formula & space group & system & observed & functional & remark & result \\
\hline
Rb$_{3}$LiMnO$_{4}$ & C2/c & - & - & PBE+U & - & heat of formation -1.67 eV per atom \\
Ba$_{2}$RuTaO$_{6}$ & P4/mmm & - & - & LDA & - & mean density of states in a window of roughly ±0.2 eV centred on E$_{F}$ 0.391 states/eV per atom; spin polarisation in the vicinity of the Fermi level -5.91 %; max. atomic spin moment m$_{s}$ 0.394 Bohr magnetons \\
Sr$_{6}$SiN$_{2}$S & P4/mmm & - & - & r2SCAN0 & - & calculated lowest direct band-gap energy E$_{dir}$ 1.603 eV \\
LaYO$_{3}$ (lanthanum yttrium oxide) & P3m1 & - & - & PBEsol & without LO-TO splitting & highest phonon wavenumber at q = 0 (without LO–TO splitting) 492 cm^-1 \\
In3Ga2AlAs6 & C2 & - & - & r2SCAN+D3(BJ) & - & heat of formation -0.41 eV per atom \\
Li3Ag5O4 & C2/m & - & - & PBEsol & - & electron effective mass 0.90 m_0 \\
CoCl2 & - & sheet, +2.4% biaxial strain in its plane & - & r²SCAN & - & min. optical phonon freq. at Γ (imag. as negative) 156.3 cm^-1 \\
BiFeO3 & R3m & - & BiFeO3 (perovskite): saturation moment per atom = 0.01 μB (in a saturating field, 5 K, weak ferromagnetism of canted antiferromagnet, epitaxial film, SQUID magnetometry) & PBE+U & - & magnetic moment 1.00 μ_B/atom \\